DFT results

Compound; Symmetry; Case; Functional; Remark; Result
Ta2VO6; P-31m; neutral V interstitial, 27-atom cell; DFT (r2SCAN); -; largest shift of a host atom 2.045 Å
ordered Cd0.8Hg0.2O; C2/m; -; r2SCAN+D3(BJ); -; volume 13.1 Å³/atom
Sn2PtS6; C2/m; freestanding sheet, 2L; rVV10; -; electron affinity 5.10 eV
pyrite PdN2; Pa-3; (110) surface, 3.4 Å film; DFT-PBEsol; doubtful: a label or description may not fit the structure that was computed; work function 4.65 eV
NiGaO3; R-3; -; DFT-PBEsol; -; formation energy -1.30 eV/atom
ordered Mg0.25Zn0.75Te (11-20); P3m1; 4.3 Å thin film; r2SCAN+rVV10; -; ionization energy 5.98 eV
Hf5ZrRuS; P1; -; hybrid DFT (HSE06); -; calculated band gap 0.00 eV
LaIrAuAl5; Imm2; -; DFT (r2SCAN); -; "lattice constant a 4.135 Å; lattice constant b 7.330 Å; lattice constant c 9.958 Å"
Ga3AlN3P; Pm; neutral N self-interstitial, 32-atom supercell, referenced to the pure elements; r2SCAN+rVV10; -; formation energy 2.49 eV
KNa2VO4; I-42m; Hg dopant on a Na site, 1 of 8 replaced; PBEsol+U; -; "net spin moment of the cell 1 μB; largest spin moment on one atom 0.357 μB"
TiGe3O8; P2/m; neutral missing Ge atom (site 1 of 2), 48-atom supercell, referenced to the pure elements; PET-OMat-S (machine-learned potential); -; formation energy 10.74 eV
AgZn2GaO4 (100); I-42m; 9.6 Å thin film; HISS; doubtful: it includes the strain energy of another functional's geometry; surface energy 1.30 J/m2